GaSi5 (P-3m1, no. 164) / r²SCAN / density 2.81 g/cm³ / energy above competing phases 40 meV/atom / cohesive energy 4.32 eV/atom / states at Fermi level 0.11 per eV per atom